Nb5Pd4Pt in P4/mmm; r²SCAN; bulk modulus: 213 GPa
La8Sb3AsTe4 in R-3m; r²SCAN+rVV10; field gradient Vzz (Sb): 1.47 ×10²¹ V/m²; field gradient's asymmetry (Sb): 0.13; quadrupole coupling size (Sb): 19.2 MHz; highest NQR line (Sb): 5.75 MHz; field gradient Vzz (As): 1.01 ×10²¹ V/m²; field gradient's asymmetry (As): 0.00
calcium iridate in Pnma; HSE; electron effective mass: 0.50 electron masses
K2TiI2Br4 in C2/m; r²SCAN+rVV10; field gradient Vzz (K): 0.22 ×10²¹ V/m²; field gradient's asymmetry (K): 0.39; quadrupole coupling size (K): 0.325 MHz; highest NQR line (K): 0.167 MHz; field gradient Vzz (Ti): 2.07 ×10²¹ V/m²; field gradient's asymmetry (Ti): 0.05
CsLiPb2Cl6 in P1; r²SCAN+rVV10; distance to the next valence band: 1.05 eV
YbNiIn4 in Cmcm; r²SCAN; states at the Fermi level per eV per atom of its element (Yb 5d): 0.34; states at the Fermi level per eV per atom of its element (Yb 4f): 0.81; states at the Fermi level per eV per atom of its element (Ni 3d): 0.36; states at the Fermi level per eV per atom of its element (In 5s): 0.056; states at the Fermi level per eV per atom of its element (In 5p): 0.23
Sr3Fe2SnO9 in P-3m1; r²SCAN+U; states at the Fermi level per eV per atom of its element (Sr 4d): 0.002; states at the Fermi level per eV per atom of its element (Fe 3d): 0.10; states at the Fermi level per eV per atom of its element (Sn 5s): 0.004; states at the Fermi level per eV per atom of its element (Sn 5p): 0.009; states at the Fermi level per eV per atom of its element (O 2p): 0.13
Sr4IrGe in C2/c; r²SCAN; mean Bader basin volume (Sr): 25.9 Å³; mean Bader basin volume (Ir): 41.3 Å³; mean Bader basin volume (Ge): 56.7 Å³
K4ScPu3O12 in I4/m; r²SCAN+U; magnetisation: 0.039 T
LaYPt2Ge4 in Immm; r²SCAN; permittivity at 633 nm (ε1): 5.4; permittivity at 633 nm (ε2): 18
CrTaSe4 in P2/m; r²SCAN+rVV10; states at the Fermi level: 0.14 per eV per atom
Cu2Au2Zn in C2/m; r²SCAN; shear modulus: 29.1 GPa; Young's modulus: 82.0 GPa; Poisson ratio: 0.41; density: 13.5 g/cm³; hydrostatic bulk modulus: 148 GPa; universal anisotropy index: 2.3